Simulation summary

ordered Ge0.25Si0.75 (space group #156), +2% equibiaxial strain in (10-10) by SevenNet-0 (machine-learned potential) -> frequency of the lowest Γ-point optical mode (negative values denote imaginary frequencies) 115.7 cm-1
La2LuScO6 (space group #6) by MACE-MPA-0 (machine-learned potential) -> frequency of the lowest Γ-point optical mode (negative values denote imaginary frequencies) 78.35 cm-1
zirconium(III) nitride (space group #194), [0001] axis strained uniaxially by +1% by rev-vdW-DF2 -> frequency of the lowest Γ-point optical mode (negative values denote imaginary frequencies) 172.6 cm-1
PbSc2Te4, two-dimensional structure by DFT (PBEsol) -> frequency of the lowest Γ-point optical mode (negative values denote imaginary frequencies) 36.75 cm-1